Computed values

r2SCAN meta-GGA run on CuHfSc [P4/nmm], (1 0 0)-oriented surface, slab thickness = 7.8 Å finished: surface energy = 1.8 J/m²
r2SCAN meta-GGA run on Zn2Y3Si4 [C2/m], (1 1 0)-oriented surface, slab thickness = 11.3 Å finished: surface energy = 1.3 J/m²
SCAN+rVV10 run on Ag5Cu4 [Fmm2], (010) surface, 5.9 Å film (remark: doubtful: it includes the strain energy of another functional's geometry) finished: surface energy = 1.3 J/m²
DFT (PBEsol) run on La2OSe2 [Cmc2_1], (1 1 0)-oriented surface, slab thickness = 12.0 Å finished: surface energy = 0.9 J/m²
MACE-MPA-0 (machine-learned potential) run on Ag8As [I4/mmm], (1 0 0)-oriented surface, slab thickness = 8.7 Å finished: surface energy = 0.8 J/m²
MACE-MPA-0 (machine-learned potential) run on Y4La [R-3m], (0001)-oriented surface, slab thickness = 14.4 Å finished: surface energy = 0.1 J/m²
r2SCAN meta-GGA run on AlRh2Mg2 [P4/mbm], (1 0 0)-oriented surface, slab thickness = 12.6 Å finished: surface energy = 1.9 J/m²
MS1 run on AlCuNb [I4mm], (1 1 0)-oriented surface, slab thickness = 16.2 Å (remark: doubtful: it includes the strain energy of another functional's geometry) finished: surface energy = 2.0 J/m²
r2SCAN meta-GGA run on Sn2SrSe3 [P-3m1], (10-10)-oriented surface, slab thickness = 11.1 Å (remark: doubtful: it includes the strain energy of another functional's geometry) finished: surface energy = 0.4 J/m²
r2SCAN meta-GGA run on BiCuTlCl6 [C2], (1 0 0)-oriented surface, slab thickness = 13.8 Å finished: surface energy = 0.2 J/m²
optB88-vdW run on Ga2Au2ScY [P-3m1], (11-20)-oriented surface, slab thickness = 6.6 Å (remark: doubtful: it includes the strain energy of another functional's geometry) finished: surface energy = 1.5 J/m²
r2SCAN meta-GGA run on WP4 [C2/c], (0 0 1)-oriented surface, slab thickness = 10.9 Å finished: surface energy = 1.0 J/m²